Calculated properties

orthorhombic Y$_{2}$ZrO$_{5}$ [Cmcm], pair: Y Zr
functional: PET-MAD, in a cluster expansion on structures that the potential relaxed and DFT didn't
ordering energy from an MLIP-based cluster expansion: 15 meV atom⁻¹